Calculated properties

With transition-state theory on optB88-vdW//r²SCAN+rVV10 (no better than guessing on published processes), we obtain for the initial uptake of HfCl4 after the inhibitor acetic acid (100 Pa; a full layer wherever it stays) on clean W(110) compared with amorphous SiO2 with an OH density of 4.1 nm⁻² (at 10 Pa precursor) (remark: r2SCAN+rVV10 missed its lab check on sticking probabilities; first steps on ideal surfaces, not a film's selectivity; one patch of a glass that a learned potential made; the limits are for a further step that takes 1 s or no time; the slab has a lower form; this approach missed its lab check on selectivity; uptake on SiO2 may be too low; uptake on W(110) is rough) a lower bound on the orders of magnitude by which uptake is faster on W(110) than on SiO2 at 150 °C of -23.3 and an upper limit of the common logarithm of the uptake rate on W(110) divided by that on SiO2, 150 °C of -13.7.